Mg2CoIrSn2 [P-4m2]; LDA; near-Fermi-level density of states (DOS, window half-width ≈ 0.4 eV): 0.538 states/eV per atom